Calculated properties

| Formula | Case | Theory | Remark | Initial-state O 1s binding-energy shift (relative to its element's mean in the defect-free film) [eV] | Initial-state O 1s binding-energy shift (relative to the same atom without the defect) [eV] |
|---|---|---|---|---|---|
| low-density a-InGaZnO4 (ρ = 5.53 g/cm³) | O atom (bonded to 1 In, 1 Ga and 1 Zn; 2.69 Å from the defect) at an O vacancy holding one H (charge +1; as H on metal; the missing O was bonded to 2 In, 1 Ga and 1 Zn; nearest metals Ga at 1.7 Å, Zn at 2.0 Å, In at 2.6 Å, In at 2.9 Å and Ga at 3.2 Å) | r²SCAN | not checked against measurements; a learned potential made the glass; without the cell's charged background, about 0.2 eV higher per unit of positive charge; with the core hole its sign may differ | -0.08 | 0.07 |